Simulation summary

1. rhodium (Rh) in Fm-3m, freestanding 1.21 nm (110) film, d = 9 ML, current parallel to [001], T = 300 K: RPBE on rescaled r²SCAN geometries (remark: not checked against measurements; functionals differ widely on its moments) ballistic conductance per width 25.1 G₀/nm, ballistic conductance per cross-sectional area 1.59 ×10¹⁵ S/m², ratio to the bulk's ballistic conductance per area 0.682, ratio to the bulk's conductivity (at the same constant relaxation time) 0.410
2. cobalt disilicide (CoSi2) in Fm-3m, freestanding 1.24 nm (100) film, 9 atomic layers thick, Si-terminated top and bottom, top side covered with 7.1 ordered H adatoms per nm², current in the [011] direction at 300 K: PBEsol on rescaled r²SCAN geometries (remark: not checked against measurements) ballistic conductance per width 12.9 G₀/nm, ballistic conductance per cross-sectional area 0.808 ×10¹⁵ S/m², ratio to the bulk's ballistic conductance per area 1.00, ratio to the bulk's conductivity (at the same constant relaxation time) 0.830, ratio to the clean film's ballistic conductance (along the same crystal direction) 0.937
3. platinum (Pt) in Fm-3m, freestanding 0.69 nm (110) film, d = 5 ML, current parallel to [1-10], T = 300 K: r²SCAN on rescaled PBEsol geometries (remark: not checked against measurements) ballistic conductance per width (Fermi level shifted by -0.2 eV) 15.8 G₀/nm, ballistic conductance per width (Fermi level shifted by -0.1 eV) 16.9 G₀/nm, ballistic conductance per width (Fermi level shifted by +0.1 eV) 15.7 G₀/nm, ballistic conductance per width (Fermi level shifted by +0.2 eV) 14.9 G₀/nm
4. iridium (Ir) in Fm-3m, freestanding 3.11 nm (111) film, slab of 14 atomic layers, ordered O adlayer (7.8 atoms/nm²) on the top surface, 300 K, transport along [10-1]: PBEsol on rescaled r²SCAN geometries (remark: not checked against measurements) ballistic conductance per width (Fermi level shifted by -0.2 eV) 57.1 G₀/nm, ballistic conductance per width (Fermi level shifted by -0.1 eV) 57.1 G₀/nm, ballistic conductance per width (Fermi level shifted by +0.1 eV) 56.2 G₀/nm, ballistic conductance per width (Fermi level shifted by +0.2 eV) 55.8 G₀/nm